Simulation summary

Compound  Symmetry  System  Functional  Remark  Result
InGaZnO4  P2/m  vacancy of In, with its cations ordered, on the In site with 6 O neighbours at a mean 2.19 Å, net spin 1 μB at charge 0 and 2 μB at charge -1, in a metastable form at charge 0  HSE  may be a broken-symmetry spin state; one charge is never the lowest (negative U); from an extrapolated curve; such values missed their lab check  relaxation energy in charge state 0, from the equilibrium geometry of charge state -1 1.16 eV; SHR in charge state 0, from the geometry of charge state -1 39
silicon (Si)  -  V_{Si}-V_{Si} associate, net spin 0 μB at charge 0 and 1 μB at charge -1  r²SCAN  may be a broken-symmetry spin state; the spin is unsure; such values missed their lab check  relaxation energy in charge state 0, from the equilibrium geometry of charge state -1 0.15 eV; SHR in charge state 0, from the geometry of charge state -1 12; effective vibrational energy ħΩ of the charge 0 state along the 0/-1 configuration coordinate 13 meV; relaxation energy in charge state -1, from the equilibrium geometry of charge state 0 0.14 eV; SHR in charge state -1, from the geometry of charge state 0 12; effective vibrational energy ħΩ of the charge -1 state along the 0/-1 configuration coordinate 12 meV
4H-silicon carbide  -  Mn_{Si} defect, on the quasi-cubic site of Si, net spin 3 μB at charge 0 and 4 μB at charge -1  DD-r2SCAN  such values missed their lab check  relaxation energy in charge state 0, from the equilibrium geometry of charge state -1 0.34 eV; SHR in charge state 0, from the geometry of charge state -1 4.4; effective vibrational energy ħΩ of the charge 0 state along the 0/-1 configuration coordinate 67 meV; relaxation energy in charge state -1, from the equilibrium geometry of charge state 0 0.37 eV; SHR in charge state -1, from the geometry of charge state 0 4.7; effective vibrational energy ħΩ of the charge -1 state along the 0/-1 configuration coordinate 72 meV
monoclinic gallium oxide  -  Te_{O} defect, on the O site with 3 Ga neighbours at a mean 1.91 Å, net spin 0 μB at charge +4 and 1 μB at charge +3  HSE  the same atoms are lower as another defect; a lower electronic state was found; one charge is never the lowest (negative U); such values missed their lab check  relaxation energy in charge state +4, from the equilibrium geometry of charge state +3 1.87 eV
HfO2  Pca21  Ta on Hf's site, net spin 0 μB at charge -3 and 1 μB at charge -4  DD-r2SCAN  such values missed their lab check  relaxation energy in charge state -3, from the equilibrium geometry of charge state -4 1.30 eV; SHR in charge state -3, from the geometry of charge state -4 61; effective vibrational energy ħΩ of the charge -3 state along the -3/-4 configuration coordinate 18 meV; relaxation energy in charge state -4, from the equilibrium geometry of charge state -3 0.98 eV; SHR in charge state -4, from the geometry of charge state -3 52; effective vibrational energy ħΩ of the charge -4 state along the -3/-4 configuration coordinate 14 meV
wurtzite GaN  P63mc  Sc on Ga's site next to a vacancy of Ga, net spin 3 μB at charge 0 and 2 μB at charge -1  HISS  the spin is unsure; such values missed their lab check  relaxation energy in charge state 0, from the equilibrium geometry of charge state -1 0.71 eV; SHR in charge state 0, from the geometry of charge state -1 18; effective vibrational energy ħΩ of the charge 0 state along the 0/-1 configuration coordinate 35 meV; relaxation energy in charge state -1, from the equilibrium geometry of charge state 0 0.75 eV; SHR in charge state -1, from the geometry of charge state 0 18; effective vibrational energy ħΩ of the charge -1 state along the 0/-1 configuration coordinate 36 meV
α-quartz silica  -  C_{Si} defect, net spin 1 μB at charge +1 and 0 μB at charge 0  r²SCAN  from an extrapolated curve; such values missed their lab check  relaxation energy in charge state +1, from the equilibrium geometry of charge state 0 1.65 eV
sapphire (alumina)  -  Rh_{Al} defect, net spin 1 μB at charge +1 and 0 μB at charge 0  HSE  such values missed their lab check  relaxation energy in charge state +1, from the equilibrium geometry of charge state 0 0.93 eV; SHR in charge state +1, from the geometry of charge state 0 10; effective vibrational energy ħΩ of the charge +1 state along the +1/0 configuration coordinate 82 meV; relaxation energy in charge state 0, from the equilibrium geometry of charge state +1 0.96 eV; SHR in charge state 0, from the geometry of charge state +1 10; effective vibrational energy ħΩ of the charge 0 state along the +1/0 configuration coordinate 83 meV
zinc-blende Si0.5Ge0.5  -  Ni_{Si} defect, an ordered alloy, net spin 1 μB at charge -1 and 2 μB at charge -2  HISS  the spin is unsure; such values missed their lab check  relaxation energy in charge state -1, from the equilibrium geometry of charge state -2 0.10 eV; SHR in charge state -1, from the geometry of charge state -2 7.2; effective vibrational energy ħΩ of the charge -1 state along the -1/-2 configuration coordinate 14 meV; relaxation energy in charge state -2, from the equilibrium geometry of charge state -1 0.13 eV; SHR in charge state -2, from the geometry of charge state -1 9.5; effective vibrational energy ħΩ of the charge -2 state along the -1/-2 configuration coordinate 14 meV
β-silicon nitride  P63/m  V_{N}-Si_{N} associate, on the N site with 3 Si neighbours at a mean 1.73 Å and the N site with 3 Si neighbours at a mean 1.74 Å, net spin 0 μB at charge 0 and 1 μB at charge -1, in a metastable form at charge -1  r²SCAN  one charge is never the lowest (negative U); such values missed their lab check  relaxation energy in charge state 0, from the equilibrium geometry of charge state -1 0.73 eV; SHR in charge state 0, from the geometry of charge state -1 15; effective vibrational energy ħΩ of the charge 0 state along the 0/-1 configuration coordinate 40 meV; relaxation energy in charge state -1, from the equilibrium geometry of charge state 0 0.73 eV; SHR in charge state -1, from the geometry of charge state 0 15; effective vibrational energy ħΩ of the charge -1 state along the 0/-1 configuration coordinate 40 meV
monoclinic ZrO2  P21/c  Te on O's site, on the O site with 4 Zr neighbours at a mean 2.21 Å, net spin 0 μB at charge +4 and 1 μB at charge +3  r²SCAN  it has rearranged away from the named sites; one charge is never the lowest (negative U); such values missed their lab check  relaxation energy in charge state +4, from the equilibrium geometry of charge state +3 1.42 eV; SHR in charge state +4, from the geometry of charge state +3 40; effective vibrational energy ħΩ of the charge +4 state along the +4/+3 configuration coordinate 32 meV; relaxation energy in charge state +3, from the equilibrium geometry of charge state +4 1.23 eV; SHR in charge state +3, from the geometry of charge state +4 41; effective vibrational energy ħΩ of the charge +3 state along the +4/+3 configuration coordinate 25 meV
bixbyite In2O3  Ia-3  Cr on In's site, on the In site with 6 O neighbours at a mean 2.19 Å, net spin 2 μB at charge +1 and 3 μB at charge 0, in a metastable form at charge 0  HISS  such values missed their lab check  relaxation energy in charge state +1, from the equilibrium geometry of charge state 0 1.14 eV; SHR in charge state +1, from the geometry of charge state 0 22; effective vibrational energy ħΩ of the charge +1 state along the +1/0 configuration coordinate 48 meV; relaxation energy in charge state 0, from the equilibrium geometry of charge state +1 1.28 eV; SHR in charge state 0, from the geometry of charge state +1 27; effective vibrational energy ħΩ of the charge 0 state along the +1/0 configuration coordinate 45 meV